DFT (r2SCAN) gives trigonal Ir₃Co₇ (P3m1) (at 5 GPa) a density of states within about 0.2 eV of the Fermi level of 0.860 states/eV per atom, a spin polarisation near the Fermi level of -37.91 % and a largest spin moment on one atom of 2.000 μB.
PBEsol+U+D3(BJ) predicts that tetragonal MgSnO₂ (P4mm) (at 2 GPa) (remark: without LO-TO splitting) has a top optical phonon of 609 cm⁻¹.